Mg2Ge3O8 (C2/m)
functional: r²SCAN, from the elastic constants
vL (polycrystal): 7.13 km/s
polycrystalline transverse sound velocity: 3.64 km/s
θD from the elastic constants Cij: 531 K

Bi2Al4O9 (Pbam)
functional: r²SCAN
lattice thermal conductivity κa at 300 K from r2SCAN BTE calculations: 7.89 W/(m·K)
r2SCAN lattice thermal conductivity κL in the b direction at 300 K from the phonon Boltzmann equation: 9.21 W/(m·K)
κL,c(300 K) from DFT (r2SCAN) + phonon BTE: 9.48 W/(m·K)
mean free path above which phonons carry half of the heat at 300 K (Boltzmann transport, r²SCAN): 109.5 nm
isotope-pure κph at T = 300 K, averaged over directions (BTE, r2SCAN): 8.89 W/(m·K)
fractional four-phonon contribution to the inverse lifetime of heat-carrying phonons at 300 K from Boltzmann transport theory at the r2SCAN level: 4.2 %

lanthanum gallium oxide (La4Ga6O15) (Ima2)
functional: r²SCAN
hydrostatic charge constant (dh): 1.03 pC/N
minimum principal converse piezoelectric coefficient d with the field along the polar axis: -0.5 pC/N
largest shear component of the piezoelectric tensor dij: 25.8 pC/N
maximum thickness-shear electromechanical coupling coefficient k²: 9.3 %

ZrVO4 (P2/c)
functional: Boltzmann equation in r²SCAN
remark: without scattering by spins
ratio of κL in the most conductive direction to that in the least conductive at 300 K (Boltzmann transport, r²SCAN): 1.71
κ_lat along the lowest-conductivity axis (T = 300 K, BTE, r²SCAN): 6.31 W/(m·K)
average lattice thermal conductivity at 300 K from the Boltzmann transport equation with r2SCAN: 8.77 W/(m·K)

LaI2Br (Cmcm)
functional: HSE06+D3
total magnetic moment per atom: 0.00 Bohr magnetons per atom

Ca2Co2GeN (Immm)
functional: r²SCAN
total magnetic moment per atom: 0.00 Bohr magnetons per atom

Mg2ZnP2 (P3m1)
functional: evGW0
calculated energy gap: 1.96 eV

Ca4BiI5 (C2/m)
functional: r²SCAN
phonon thermal conductivity κph in the direction where it is highest, from the Boltzmann equation with r2SCAN at 300 K: 1.59 W/(m·K)

gold titanium telluride (Au3TiTe4) (P-43m)
functional: Eliashberg theory (on r²SCAN's linear response, with PBEsol's spin-orbit correction)
λ⟨ω²⟩ (r2SCAN, with any SOC correction): 93 meV²
logarithmic average phonon frequency ω_log in r2SCAN, including any spin-orbit correction: 6.3 meV

PbSb2Te4 (R-3m), temperature: 600, bands: hse06, doping: 20
functional: Boltzmann transport at a constant relaxation time (r²SCAN's bands fitted to HSE06's, with spin-orbit coupling)
S (n-type, 10²⁰ cm⁻³, 600 K, constant τ): -87 μV/K
electron conductivity effective mass m*c (n = 10²⁰ cm⁻³, T = 600 K): 0.28 m0
n-type Nv*K* at 600 K and a carrier density of 10²⁰ cm⁻³: 1.3
doping-optimized n-type power factor at 600 K for a 10 fs scattering time: 46.0 μW/(cm K²)
doping-optimised n-type power factor along the most favourable axis at 600 K for a 10 fs scattering time: 64.9 μW/(cm K²)
n-type power factor anisotropy at 600 K (best-axis peak over worst-axis value at the same doping): 1.6

silver cadmium aluminum telluride (AgCdAlTe3) (Cc)
functional: an optimally tuned hybrid (PBE-based)
tuned SR EXX fraction: 34.7 %
WF spread Ω for the orbital used to tune the hybrid: 3.09 Å²

lithium titanium oxide (Li2Ti12O25) (P1)
functional: HSE
calculated energy gap: 4.61 eV

B20 CoSi (P213)
functional: r²SCAN+rVV10
G-modulus: 135 GPa
Young's modulus E: 344 GPa

Ba2PbO3 (P21/c)
functional: HSE
total magnetic moment per atom: 0.00 Bohr magnetons per atom

Y3GeO7 (C2221)
functional: r²SCAN
V/N: 12.6 Å³ per atom

NdGeSi (Imma)
functional: r²SCAN
G-modulus: 24 GPa
Young's modulus E: 66 GPa